DFT results

Calculations on Ta4VRu3 (space group Pmmm, #47) with r2SCAN yield a L* value of 80, a CIELAB a* (+ red, − green) of 1, a CIELAB b* of 1 and a C* (CIELAB color) of 2. With r2SCAN with spin–orbit coupling, we obtain for ZnBeS2 (space group Pna21) an E_g (r2SCAN+SOC) of 4.01 eV. Calculations on PtInF6 (space group P-1) with r2SCAN yield an absolute local spin moment on Pt including SOC of 0.53 Bohr magnetons. Calculations on C4H8Br2CdO4Pb2 (space group P-1) with r2SCAN+rVV10 shifted to the HSE06 gap yield a principal refractive index at 589 nm (axis inclined 24° to c) of 1.90, a n (λ = 589 nm, E at 28° to a) of 1.91 and a n(589 nm) at 12° from the b axis of 1.96.